DFT results

| Crystal | Symmetry | System | Theory | me* [m₀] |
|---|---|---|---|---|
| InSbTe3 | Pnma, orthorhombic | ultrathin sheet, 2 layers | HSE06+D3(BJ) | 0.31 |